Cs$_{2}$NaGaF$_{6}$ (Fm-3m) by PBEsol, fully quasi-harmonic → mean linear thermal expansion at 300 K in the full quasi-harmonic approximation by PBEsol 46.1 10⁻⁶/K
BeCN$_{2}$ (I-4m2) by PBEsol, fully quasi-harmonic → mean linear thermal expansion at 300 K in the full quasi-harmonic approximation by PBEsol 4.1 10⁻⁶/K
HfTi$_{2}$B$_{6}$ (P6/mmm) by PBEsol, fully quasi-harmonic → mean linear thermal expansion at 300 K in the full quasi-harmonic approximation by PBEsol 5.0 10⁻⁶/K
V$_{4}$O$_{7}$(OH) (Pm) by PBEsol, fully quasi-harmonic → mean linear thermal expansion at 300 K in the full quasi-harmonic approximation by PBEsol 8.6 10⁻⁶/K
UPt$_{2}$GaSi (P4/nmm) by PBEsol → mean linear thermal expansion at 300 K in the full quasi-harmonic approximation by PBEsol 12.8 10⁻⁶/K, share of the positive part of the expansion at 300 K that modes with a negative Grüneisen parameter cancel, by PBEsol 0.0 %
SrCrO$_{4}$ (P6$_{2}$22) by PBEsol, fully quasi-harmonic → mean linear thermal expansion at 300 K in the full quasi-harmonic approximation by PBEsol 9.0 10⁻⁶/K
PbLu2Se4 (Cmc21) by PBEsol → mean linear thermal expansion at 300 K in the full quasi-harmonic approximation by PBEsol 12.7 10⁻⁶/K, share of the positive part of the expansion at 300 K that modes with a negative Grüneisen parameter cancel, by PBEsol 1 %
Th$_{3}$NbInSn$_{4}$ (Cmcm) by PBEsol, fully quasi-harmonic → mean linear thermal expansion at 300 K in the full quasi-harmonic approximation by PBEsol 9.9 10⁻⁶/K